Calculated properties

Within r2SCAN, from the optical spectrum, MgZr2N3 (C2/m) is found to have a plasma frequency ω_p of the free electrons of 4.89 eV.

Ta9As (P4/nmm) was studied in r2SCAN+rVV10, from the optical spectrum, where its plasma frequency ω_p of the free electrons equals 6.12 eV.

Within r2SCAN, from the optical spectrum, AuCa (Cmcm) is found to have a plasma frequency ω_p of the free electrons of 4.88 eV.

NaLa3O4 (Pm-3m) was studied in r2SCAN, from the optical spectrum, where its plasma frequency ω_p of the free electrons equals 4.80 eV.

Within PBEsol, from the optical spectrum, K2AgAu2 (Immm) (wavelength: 633, thickness: 10) is found to have a plasma frequency ω_p of the free electrons of 4.53 eV.

Within r2SCAN, from the optical spectrum, Zn3Cu2Li19Si8 (R3m) is found to have a plasma frequency ω_p of the free electrons of 3.27 eV.

Within r2SCAN, from the optical spectrum, Hf8C5 (R-3m) is found to have a plasma frequency ω_p of the free electrons of 2.41 eV.

Ti5Ge2N8 (R-3m) was studied in r2SCAN, from the optical spectrum, where its plasma frequency ω_p of the free electrons equals 3.90 eV.